LAK on r²SCAN geometries predicts that an O atom (bonded to 2 In, 1 Ga and 1 Zn at 1.90 to 2.27 Å) (the higher in coupling of 2 such) in amorphous InGaZnO4 (cooled at 3 K/ps) (defect-free, quenched sample 8) (remark: such values missed their lab check; a learned potential made the glass) has a C_Q(¹⁷O) of -1.30 MHz.